Simulation summary

When LaYO₃ (101̄1) (P6/mmm) (4.0 Å thick film) is calculated with r²SCAN, the EA is 1.1 eV.